the Nb2TaNaO5F6 (001) surface (C2/c) was studied in r2SCAN (remark: may be polar), where its surface energy equals 0.66 J/m².